Calculated properties

We ran SCAN on Ti2C (P42/mnm) (on the lattice of Zr2C) and found that its density of states within about 0.2 eV of the Fermi energy is 0.862 states/eV per atom. We ran PBEsol on Na2HOCl (P21/m) and found that its static dielectric constant ε0 is 7.2. We ran optB88-vdW on Ca₂La₂Ir (P4/mmm, no. 123) and found that its density of states within about 0.4 eV of the Fermi energy is 0.929 states/eV per atom. When AgSb₃O₆ (P2/m, no. 10) is calculated with LDA (remark: without LO-TO splitting), the highest phonon wavenumber at q = 0 (without LO–TO splitting) is 605 cm^-1.